First-principles data

| crystal | space group | system | theory | result |
|---|---|---|---|---|
| In5P2As3 | F222, orthorhombic | S-for-As substitution (site 2 of 2), 1 in 9 | r2SCAN | lattice constant a 6.038 Å; lattice constant b 6.031 Å; lattice constant c 30.24 Å; mean distance from the doped site to its 4 nearest neighbours 2.653 Å; change in volume per atom 0.583 % |
| La5Se4S | I4/mmm | - | r2SCAN | volume 27.9 Å³/atom |
| (001)-oriented K2MoO2S2 surface | C2/c, monoclinic | 8.2 Å film | PBEsol | ionization energy 5.87 eV |
| rubidium potassium indium fluoride Rb2KInF6 | I4/m, tetragonal | - | HSE06 | calculated widest gap near the Fermi level 7.632 eV; calculated gap between filled and empty levels 7.632 eV |